Computed values

Calculations on Sb₃S₄ in C2/m with PET-MAD, harmonic, on a structure that the potential relaxed and DFT didn't yield a lowest zone-center optical phonon frequency (MLIP, imaginary shown as negative) of 9 1/cm, a ML-potential frequency of the top Gamma-point phonon excluding the LO shift of 350 1/cm, a minimum phonon frequency over cell-doubling q-points with a machine-learned interatomic potential (negative values denote imaginary frequencies) of 5 1/cm, a MLIP minimum phonon frequency ω_min (negative if imaginary, otherwise 0) of 0 1/cm, a phonon ω_max (MLIP) of 350 1/cm and an average vibrational frequency calculated with a machine-learned force field of 161 1/cm. With DFT (r2SCAN), we obtain for ScOsO₄ in I4₁md a maximum altermagnetic spin splitting of 0.63 eV and a mean altermagnetic band splitting of 0.144 eV.